According to rev-vdW-DF2, the reaction cyclo[CH2CH2CHCHCH2CHCHCH]* → cyclo[CH2CH2CHCHCHCHCHCH]* + H* on Al/Cu-terminated η2-CuAl(001) (axes b < c < a) has a C–H distance in the transition state, breaking bond of 1.54 angstrom, a magnitude of the imaginary vibrational wavenumber at the saddle point, slab kept rigid of 574 1/cm, a net Bader charge of the adsorbate at the transition state of -1.20 e and a ZPE correction to Ea,fwd of -0.15 eV.